Simulation summary

With r²SCAN+rVV10, we obtain for PH3 adsorbed on bare monoclinic HfO2(001) (coverage 0.95 per nm², intact) (remark: the surface is metastable, as it has a lower form) a shortest bond from adsorbate P to surface Hf of 2.83 Å and a largest change in P-H bond length on adsorption of -0.016 Å.